## monoclinic Ta3Nb5P8 (space group Cm), neutral Nb vacancy (VNb) (site 2 of 5), 32-atom simulation cell, with respect to the elemental phases
r2SCAN results
E_form: 4.7 eV

## cubic Fe7Rh (space group Im-3m), neutral antisite Fe on the Rh sublattice (FeRh), supercell size: 32 atoms, chemical potential limit: Rh-rich
r2SCAN results
E_form: 0.7 eV